## V₄CoB₂Ge (I4/mcm)
PBE results
lattice parameter along the a axis: 5.710 Å
c-axis lattice parameter: 10.91 Å

## Cu₃PS₄ (Pm), +1.6% equibiaxial strain in (001), other strain components zero
PBEsol results
D(E) averaged from about 0.2 eV below to about 0.2 eV above E_F: 0.403 states/eV per atom
strain energy: 5.032 meV atom⁻¹

## alpha-AgSbS₂ (C2/c)
PBE results
remark: doubtful
directionally averaged hole effective mass (harmonic mean): 1.149 m0

## Al₂TeSe, 2D sheet
PBEsol results
remark: doubtful
electron affinity χ: 3.87 eV